Simulation summary

When Ti₂W₅Ta (space group I4/mmm) is calculated with DFT-HSE06 (remark: without LO-TO splitting), the highest-frequency Γ mode without LO–TO splitting is 297 cm^-1.
When NbW₂ (space group Cmmm) (lattice fixed to that of W₂Re) is calculated with DFT-HSE06 (remark: without LO-TO splitting), the highest-frequency Γ mode without LO–TO splitting is 291 cm^-1.
When WHfSSe₃ (space group P3m1) is calculated with r²SCAN+rVV10 (remark: without LO-TO splitting), the highest-frequency Γ mode without LO–TO splitting is 358 cm^-1.
When Pb₃SnC₂Ge₂ (space group Pmm2) ((001)-plane biaxial strain: +1.6%) is calculated with DFT-PBEsol (remark: without LO-TO splitting), the highest-frequency Γ mode without LO–TO splitting is 459 cm^-1.